Calculated properties

Task: estimate the DFT-r2SCAN result for an isolated Sb solute atom in MoTi5N6 (C2/m).
Answer: E_sol(Sb) 4.98 eV, enthalpy of solution of Sb at saturation 4.98 eV and change in supercell volume due to one Sb atom 8.0 Å3

Q: What does DFT-r2SCAN give for an isolated Sb solute atom in Ta4SiC2 (Cmcm)?
A: The E_sol(Sb) is 2.47 eV, the enthalpy of solution of Sb at saturation is 2.47 eV and the change in supercell volume due to one Sb atom is 9.0 Å3.

Task: estimate the DFT-r2SCAN result for an isolated Sb solute atom in Ti5N2 (C2/c).
Answer: E_sol(Sb) 1.50 eV, enthalpy of solution of Sb at saturation 3.27 eV and change in supercell volume due to one Sb atom 4.2 Å3

Q: What does DFT-r2SCAN give for a dilute Sb solute in Rh7Ir3 (C2/m)?
A: The E_sol(Sb) is -0.65 eV, the enthalpy of solution of Sb at saturation is 0.47 eV and the change in supercell volume due to one Sb atom is 4.9 Å3.

Task: estimate the DFT-r2SCAN result for an isolated Sb solute atom in Ti3C (Immm).
Answer: E_sol(Sb) 1.32 eV, enthalpy of solution of Sb at saturation 3.10 eV and change in supercell volume due to one Sb atom 0.7 Å3

Q: What does DFT-r2SCAN give for an isolated Sb solute atom in PdNiSi2 (P2_1/m)?
A: The E_sol(Sb) is 0.95 eV, the enthalpy of solution of Sb at saturation is 0.98 eV and the change in supercell volume due to one Sb atom is 11.0 Å3.

Q: What does DFT-r2SCAN give for an isolated Sb solute atom in Zr8C3N4 (C2/m)?
A: The E_sol(Sb) is 4.42 eV, the enthalpy of solution of Sb at saturation is 6.10 eV and the change in supercell volume due to one Sb atom is 24.2 Å3.